r²SCAN predicts that MgY2B4O10 (P2_1/c) has a calculated band gap of 5.78 eV.